First-principles data

CaSr2Li4Si2N6(112) in C2/m, no. 12 by DFT-r2SCAN -> ionization potential 2.73 eV
MoTl4O5(100) in P213, no. 198 by DFT-r2SCAN -> ionization potential 5.50 eV
Ga4ZnBe3As4Te4(110) in P2221, no. 17 by r²SCAN+rVV10 -> ionization potential 5.25 eV
NiB36N36 in C2/m, (001) surface, no spin by r²SCAN+rVV10 -> ionization potential 4.27 eV
B8 BaO(11-24) by DFT-r2SCAN -> ionization potential 3.13 eV [measured: BaO (Fm-3m): ionisation energy 5 eV (photoemission threshold)]
WNaS3(110) in P-1, no. 2 by r²SCAN+rVV10 -> ionization potential 5.88 eV
VWO5 in P4/n, (001) surface by r²SCAN+U+rVV10 -> ionization potential 7.07 eV
InBiBa2SeS4(010) in Cmc21, no. 36 by r²SCAN+rVV10 -> ionization potential 5.89 eV
SrMgSbF in P4/nmm, (102) surface by DFT-r2SCAN -> ionization potential 3.64 eV
ZrGaTe3(0001) in R-3, no. 148 by r²SCAN+rVV10 -> ionization potential 5.43 eV
MgBa2Se3(210) in Pnma, no. 62 by r²SCAN+rVV10 -> ionization potential 4.35 eV
Ga2Ni7O10(-212) in P-1, no. 2 by r²SCAN+U -> ionization potential 5.17 eV
Al2Cd3Si3P8(010) in Pc, no. 7 by r²SCAN+rVV10 -> ionization potential 5.65 eV
Al2BeO4(100) in Pnma, no. 62 by r²SCAN+U -> ionization potential 6.10 eV
Zn4Sb2Te3(120) in P2221, no. 17 by r²SCAN+rVV10 -> ionization potential 5.06 eV
Cu2PbO4(211) in I41/a, no. 88 by r²SCAN+U+rVV10 -> ionization potential 5.84 eV
InCl(100) in Pm-3m, no. 221 by r²SCAN+rVV10 -> ionization potential 5.01 eV
NaGaOS in Cmc21, (010) surface by r²SCAN+rVV10 -> ionization potential 5.89 eV
defect chalcopyrite Al2CdS4(100) in I-4, no. 82 by r²SCAN+rVV10 -> ionization potential 6.65 eV
GeMo2O6(310) in Pbcn, no. 60 by DFT-r2SCAN -> ionization potential 5.59 eV
TlZnO(AsO4) in Pnnm, (101) surface by DFT-r2SCAN -> ionization potential 7.28 eV
ThAl2SrO6(101) in Cmcm, no. 63 by DFT-r2SCAN -> ionization potential 6.38 eV
YHoLi2Te4(31-1) in P2/m, no. 10 by r²SCAN+rVV10 (remark: 4f levels left out) -> ionization potential 5.07 eV
P4O6(011) in P21/m, no. 11 by r²SCAN+rVV10 -> ionization potential 6.91 eV
Pt2TlSe3(0001) in P-3m1, no. 164 by r²SCAN+rVV10 -> ionization potential 5.11 eV
BiSbO3 in P21/c, (010) surface by DFT-r2SCAN -> ionization potential 5.51 eV
Cu2SiTe2Se(100) in Cmc21, no. 36 by r²SCAN+rVV10 -> ionization potential 4.69 eV
chalcopyrite AlLiTe2(110) by r²SCAN+rVV10 -> ionization potential 5.96 eV
CaLiAs(210) in Pnma, no. 62 by r²SCAN+rVV10 -> ionization potential 4.29 eV
AgBi2O6P(110) in Pna21, no. 33 by r²SCAN+rVV10 -> ionization potential 5.71 eV
CuLu2NaSe4(001) in P2/m, no. 10 by r²SCAN+rVV10 -> ionization potential 5.36 eV
NbCu3O4(110) in I-42m, no. 121 by DFT-r2SCAN -> ionization potential 5.55 eV